Computed values

PBE0-D3(BJ)/SMD//B3LYP-D4 with 12 explicit outer waters run on aqueous equilibrium [BaCl(H2O)7]⁺ + H2O ⇌ [BaCl(OH)(H2O)7] + H⁺ (remark: the same calculation in ωB97M-V/SMD missed its lab check; the method's mean absolute error on like measurements is 2.2 log units; a structure keeps a stray imaginary mode; a species often fell apart among outer waters) finished: pKa at 25 °C = 14.4
PBE0-D3(BJ)/SMD//B3LYP-D4 with 12 explicit outer waters run on acid dissociation [NbO(O₂)(OH)(H₂O)₃] ⇌ [NbO(O₂)(OH)₂(H₂O)₂]⁻ + H⁺ in water, ligand, in any protonation state: peroxide (remark: the same calculation in ωB97M-V/SMD missed its lab check; the method's mean absolute error on like measurements is 2.2 log units) finished: pKa at 25 °C = 5.3
LC-ωPBE-D3(BJ)/SMD//B3LYP-D4 with no outer waters and a literature proton hydration energy run on acid dissociation [PtCl(OH)₃(H₂O)₂] ⇌ [PtCl(OH)₄(H₂O)]⁻ + H⁺ in water (remark: the same calculation in ωB97M-V/SMD missed its lab check; the method's mean absolute error on like measurements is 4.1 log units) finished: pKa at 25 °C = 5.3
LC-ωPBE-D3(BJ)/SMD//B3LYP-D4 with no outer waters and a literature proton hydration energy run on aqueous-phase conversion of [Fe(OH)₃(H₂O)]⁻ to [Fe(OH)₄]²⁻ with release of H⁺ (remark: the same calculation in ωB97M-V/SMD missed its lab check; the method's mean absolute error on like measurements is 4.1 log units) finished: pKa at 25 °C = 18.7
DLPNO-CCSD(T)/CBS//B3LYP-D4 plus ωB97M-V/SMD solvation with no outer waters and a literature proton hydration energy run on the aqueous equilibrium [NbOF2(OH)(H2O)2] ⇌ [NbOF2(OH)2(H2O)]⁻ + H⁺ (remark: the same calculation in ωB97M-V/SMD missed its lab check; the method's mean absolute error on like measurements is 4.4 log units) finished: pKa at 25 °C = 5.6
ωB97M-V/SMD//B3LYP-D4 with no outer waters and a literature proton hydration energy run on the aqueous equilibrium [WO2(C2O4)(OH)(H2O)]⁻ ⇌ [WO2(C2O4)(OH)2]²⁻ + H⁺, ligand, in any protonation state: oxalate (remark: this method missed its lab check; the method's mean absolute error on like measurements is 4.1 log units) finished: pKa at 25 °C = 3.0, standard Gibbs energy of reaction at 25 °C = 17.4 kJ/mol
PBE0-D3(BJ)/SMD//B3LYP-D4 with 12 explicit outer waters run on the aqueous equilibrium [WO2(C2H3O2)(OH)2(H2O)]⁻ ⇌ [WO2(C2H3O2)(OH)3]²⁻ + H⁺, ligand, in any protonation state: acetate (remark: the same calculation in ωB97M-V/SMD missed its lab check; the method's mean absolute error on like measurements is 2.2 log units) finished: pKa at 25 °C = 7.4
PBE0-D3(BJ)/SMD//B3LYP-D4 with 12 explicit outer waters run on aqueous-phase dissociation according to [VO₂(H₂O)₄]⁺ ⇄ H⁺ + [VO(OH)₃] + 2 H₂O (remark: the same calculation in ωB97M-V/SMD missed its lab check; the method's mean absolute error on like measurements is 2.2 log units) finished: pKa at 25 °C = -3.9
ωB97M-V/SMD//B3LYP-D4 with no outer waters and a literature proton hydration energy run on deprotonation of [Co(NH₂OH)(H₂O)₅]²⁺ in water to give [Co(NH₂OH)(OH)(H₂O)₄]⁺ and H⁺, ligand, in any protonation state: hydroxylamine (remark: this method missed its lab check; the method's mean absolute error on like measurements is 4.1 log units) finished: pKa at 25 °C = 4.4, standard Gibbs energy of reaction at 25 °C = 25.0 kJ/mol
ωB97M-V/SMD//B3LYP-D4 with 12 explicit outer waters plus a DLPNO-CCSD(T) correction found without them run on the aqueous equilibrium [Ta(OH)4(H2O)2]⁺ ⇌ [TaO(OH)3(H2O)2] + H⁺ (remark: the same calculation in ωB97M-V/SMD missed its lab check; the method's mean absolute error on like measurements is 1.9 log units) finished: pKa at 25 °C = -0.5
LC-ωPBE-D3(BJ)/SMD//B3LYP-D4 with no outer waters and a literature proton hydration energy run on aqueous-phase conversion of [PtCl₃(H₂O)]⁻ to [PtCl₃(OH)]²⁻ with release of H⁺ (remark: the same calculation in ωB97M-V/SMD missed its lab check; the method's mean absolute error on like measurements is 4.1 log units) finished: pKa at 25 °C = 11.2
PBE0-D3(BJ)/SMD//B3LYP-D4 with no outer waters and a literature proton hydration energy run on loss of H⁺ and H₂O from [Cu(NH₃)₃(H₂O)₂]²⁺ to give [Cu(NH₃)₃(OH)]⁺ in aqueous solution (remark: the same calculation in ωB97M-V/SMD missed its lab check; the method's mean absolute error on like measurements is 4.1 log units) finished: pKa at 25 °C = 9.0
ωB97M-V/SMD//B3LYP-D4 with no outer waters and a literature proton hydration energy run on aqueous-phase dissociation according to [Cu(C₃H₄N₂)(H₂O)₃]⁺ ⇄ H⁺ + [Cu(C₃H₄N₂)(OH)] + 2 H₂O, ligand, in any protonation state: pyrazole (remark: this method missed its lab check; the method's mean absolute error on like measurements is 4.1 log units) finished: pKa at 25 °C = 4.6, standard Gibbs energy of reaction at 25 °C = 26.3 kJ/mol
ωB97M-V/SMD//B3LYP-D4 with no outer waters and a literature proton hydration energy run on aqueous-phase dissociation according to [Ag(H₂O)₅]⁺ ⇄ H⁺ + [Ag(OH)(H₂O)] + 3 H₂O (remark: this method missed its lab check; the method's mean absolute error on like measurements is 4.1 log units; a structure keeps a stray imaginary mode) finished: pKa at 25 °C = 8.7, standard Gibbs energy of reaction at 25 °C = 49.6 kJ/mol
DLPNO-CCSD(T)/CBS//B3LYP-D4 plus ωB97M-V/SMD solvation with no outer waters and a literature proton hydration energy run on deprotonation of [Pd(OH)₂(H₂O)₄]²⁺ in water to give [Pd(OH)₃(H₂O)₃]⁺ and H⁺ (remark: the same calculation in ωB97M-V/SMD missed its lab check; the method's mean absolute error on like measurements is 4.4 log units) finished: pKa at 25 °C = -8.5
PBE0-D3(BJ)/SMD//B3LYP-D4 with no outer waters and a literature proton hydration energy run on loss of H⁺ and H₂O from [Sr(H₂O)₉]²⁺ to give [Sr(OH)(H₂O)₇]⁺ in aqueous solution (remark: the same calculation in ωB97M-V/SMD missed its lab check; the method's mean absolute error on like measurements is 4.1 log units) finished: pKa at 25 °C = 15.5
ωB97M-V/SMD//B3LYP-D4 with 12 explicit outer waters run on acid dissociation equilibrium C₃H₇NO₂ ⇌ H⁺ + C₃H₆NO₂⁻ in aqueous solution, ligand, in any protonation state: L-alaninate (remark: the method's mean absolute error on like measurements is 1.1 log units) finished: pKa at 25 °C = 9.4, standard Gibbs energy of reaction at 25 °C = 53.7 kJ/mol
ωB97M-V/SMD//B3LYP-D4 with 12 explicit outer waters plus a DLPNO-CCSD(T) correction found without them run on the aqueous equilibrium [Pt(NH3)(H2O)3]²⁺ ⇌ [Pt(NH3)(OH)(H2O)2]⁺ + H⁺ (remark: the same calculation in ωB97M-V/SMD missed its lab check; the method's mean absolute error on like measurements is 1.9 log units) finished: pKa at 25 °C = 2.4
r2SCAN-D4/SMD//B3LYP-D4 with no outer waters and a literature proton hydration energy run on acid dissociation [Sn(HO₂)(OH)₃(H₂O)₂] ⇌ [Sn(HO₂)(OH)₄(H₂O)]⁻ + H⁺ in water, ligand, in any protonation state: peroxide (remark: the same calculation in ωB97M-V/SMD missed its lab check; the method's mean absolute error on like measurements is 4.0 log units) finished: pKa at 25 °C = 4.3
r2SCAN-D4/SMD//B3LYP-D4 with no outer waters and a literature proton hydration energy run on reaction [Au(H₂O)₂]⁺(aq) ⇌ [Au(OH)(H₂O)](aq) + H⁺(aq) (remark: the same calculation in ωB97M-V/SMD missed its lab check; the method's mean absolute error on like measurements is 4.0 log units) finished: pKa at 25 °C = 0.4
r2SCAN-D4/SMD//B3LYP-D4 with 12 explicit outer waters run on acid dissociation [MoO₂(C₃H₃O₄)(OH)(H₂O)] ⇌ [MoO₂(C₃H₂O₄)(OH)(H₂O)]⁻ + H⁺ in water, ligand, in any protonation state: malonate (remark: the same calculation in ωB97M-V/SMD missed its lab check; the method's mean absolute error on like measurements is 2.6 log units) finished: pKa at 25 °C = 0.1
ωB97M-V/SMD//B3LYP-D4 with 12 explicit outer waters plus a DLPNO-CCSD(T) correction found without them run on loss of H⁺ and H₂O from [Zn(C₃H₄N₂)(H₂O)₅]²⁺ to give [Zn(C₃H₄N₂)(OH)(H₂O)₃]⁺ in aqueous solution, ligand, in any protonation state: imidazole (remark: the same calculation in ωB97M-V/SMD missed its lab check; the method's mean absolute error on like measurements is 1.9 log units) finished: pKa at 25 °C = 6.8
ωB97M-V/C-PCM//B3LYP-D4 with no outer waters and a literature proton hydration energy run on deprotonation of [IrCl(H₂O)₅]²⁺ in water to give [IrCl(OH)(H₂O)₄]⁺ and H⁺ (remark: the same calculation in ωB97M-V/SMD missed its lab check; a structure keeps a stray imaginary mode) finished: pKa at 25 °C = -5.5
LC-ωPBE-D3(BJ)/SMD//B3LYP-D4 with no outer waters and a literature proton hydration energy run on deprotonation of [Al(H₃SiO₄)(H₂O)₅]²⁺ in water to give [Al(H₃SiO₄)(OH)(H₂O)₄]⁺ and H⁺, ligand, in any protonation state: silicate (remark: the same calculation in ωB97M-V/SMD missed its lab check; the method's mean absolute error on like measurements is 4.1 log units) finished: pKa at 25 °C = 2.1
ωB97M-V/C-PCM//B3LYP-D4 with no outer waters and a literature proton hydration energy run on the aqueous equilibrium [MoO2(HPO4)(OH)(H2O)2]⁻ ⇌ [MoO2(PO4)(OH)(H2O)]²⁻ + H2O + H⁺, ligand, in any protonation state: phosphate (remark: the same calculation in ωB97M-V/SMD missed its lab check) finished: pKa at 25 °C = 5.4
ωB97M-V/SMD//B3LYP-D4 with no outer waters and a literature proton hydration energy run on ionization of neutral In(OH)₃(H₂O)₃ in water yielding the In(OH)₄⁻ anion, H⁺ and 2 H₂O (remark: this method missed its lab check; the method's mean absolute error on like measurements is 4.1 log units) finished: pKa at 25 °C = 6.0, standard Gibbs energy of reaction at 25 °C = 34.4 kJ/mol
ωB97M-V/SMD//B3LYP-D4 with 12 explicit outer waters run on loss of H⁺ and H₂O from [Ru(C₂H₇O₇P₂)(H₂O)₅]²⁺ to give [Ru(C₂H₆O₇P₂)(H₂O)₄]⁺ in aqueous solution, ligand, in any protonation state: 1-hydroxyethane-1,1-diphosphonate (remark: this method missed its lab check; the method's mean absolute error on like measurements is 1.6 log units) finished: pKa at 25 °C = -1.3, standard Gibbs energy of reaction at 25 °C = -7.2 kJ/mol
ωB97M-V/SMD//B3LYP-D4 with 12 explicit outer waters run on aqueous-phase conversion of [Zr(OH)₅(H₂O)]⁻ to [Zr(OH)₆]²⁻ with release of H⁺ (remark: this method missed its lab check; the method's mean absolute error on like measurements is 1.6 log units) finished: pKa at 25 °C = 10.2, standard Gibbs energy of reaction at 25 °C = 58.5 kJ/mol
ωB97M-V/SMD//B3LYP-D4 with no outer waters and a literature proton hydration energy run on the aqueous equilibrium [Ce(C5H7O2)(H2O)7]²⁺ ⇌ [Ce(C5H7O2)(OH)(H2O)5]⁺ + H2O + H⁺, ligand, in any protonation state: acetylacetonate (remark: this method missed its lab check; the method's mean absolute error on like measurements is 4.1 log units) finished: pKa at 25 °C = 10.6, standard Gibbs energy of reaction at 25 °C = 60.2 kJ/mol
ωB97M-V/SMD//B3LYP-D4 with no outer waters and a literature proton hydration energy run on reaction [SiF₃(OH)₂]⁻ + H₂O ⇌ [SiF₃(OH)₃]²⁻ + H⁺ in aqueous solution (remark: this method missed its lab check; the method's mean absolute error on like measurements is 4.1 log units) finished: pKa at 25 °C = 19.6, standard Gibbs energy of reaction at 25 °C = 112.1 kJ/mol
ωB97M-V/SMD//B3LYP-D4 with 12 explicit outer waters run on deprotonation of [Sc(OH)(H₂O)₅]²⁺ in water to give [Sc(OH)₂(H₂O)₄]⁺ and H⁺ (remark: this method missed its lab check; the method's mean absolute error on like measurements is 1.6 log units) finished: pKa at 25 °C = 6.1, standard Gibbs energy of reaction at 25 °C = 34.9 kJ/mol
ωB97M-V/SMD//B3LYP-D4 with 12 explicit outer waters run on reaction [In(C₆H₄O₂)(H₂O)₄]⁺(aq) ⇌ [In(C₆H₄O₂)(OH)(H₂O)₃](aq) + H⁺(aq), ligand, in any protonation state: catecholate (remark: this method missed its lab check; the method's mean absolute error on like measurements is 1.6 log units) finished: pKa at 25 °C = 5.4, standard Gibbs energy of reaction at 25 °C = 31.1 kJ/mol